Calculated properties

Q: What does DFT (r2SCAN) give for an O₂Si≡Si• centre near the SiO₂/Si(110) interface (1.4 Å into the amorphous SiO2 from interface 1, total charge 0, reaction: Si-H → bare Si + H on a nearby anion) (remark: one path at one site in one model; the same calculation in HSE06 missed its lab check)?
A: The forward barrier is 3.41 eV, the reverse barrier is 0.82 eV and the reaction energy (final less initial state) is 2.58 eV.